compound	system	method	shortest Ti–Al bond length between adsorbate and surface [Å]	shortest F–Al bond length between adsorbate and surface [Å]	Ti-F bond length of the adsorbed species [Å]
TiF4 adsorbed on Al-terminated γ-TiAl(110) precovered with 17.5 Al per nm²	1.37 nm² cell	rev-vdW-DF2	2.64	1.84	2.01